DFT results

r2SCAN+rVV10 gives the etch step (*O)3Si(CH3) + HF(g) → (*O)3SiF + CH4(g) (HF replacing CH3) on α-cristobalite SiO2(101) with 4.9 Si-CH3 per nm² (1.63 nm² cell) (remark: not checked against measurements) an adsorption energy before reaction (negative if bound) of -0.46 eV, a reaction energy (from the separated reactants to the separated products) of -1.69 eV, a reaction energy (from the separated reactants to the adsorbed products, before desorption) of -1.76 eV and a desorption energy of the gaseous product of 0.07 eV.
r2SCAN-D4//ωB97X-D3(BJ) predicts that gaseous CH3OO⁺ (triplet, cation of: methylperoxyl radical) (remark: the singlet is spin-contaminated, so the true gap may differ much; the ion is at best metastable) has an electronic energy of the singlet relative to the triplet of 0.25 eV.
transition-state theory on r2SCAN+rVV10 predicts that C6H6 adsorbed on clean tungsten (110) surface (lateral cell area: 1.13 nm²) has a Arrhenius activation energy of molecular desorption (250 °C) of 2.96 eV, a log10 of the prefactor of molecular desorption in s⁻¹ (250 °C) of 17.4, a log10 of the rate constant of molecular desorption in s⁻¹ (150 °C) of -17.9, a log10 of the rate constant of molecular desorption in s⁻¹ (250 °C) of -11.1, a log10 of the rate constant of molecular desorption in s⁻¹ (350 °C) of -6.6 and a log10 of the rate constant of molecular desorption in s⁻¹ (450 °C) of -3.3.
r2SCAN on r2SCAN+rVV10 geometries predicts that a Cl atom (bonded to Ga of the surface) of reacted SiH2Cl2 (split into ClH2Si (on O and Zn) and Cl (on Ga)) on bare a-InGaZnO<sub>4</sub> surface (coverage 0.86 × 10¹⁴ cm⁻²) (remark: one small patch, and a learned potential made the glass; other products may be lower) has a Bader charge of Cl (ground state) of -0.58 e, a Bader charge of Cl (with the core hole, counting its charge) of 0.12 e and an adsorbate's gain of Bader electrons with the core hole (which overstates the charge transfer) of 0.27.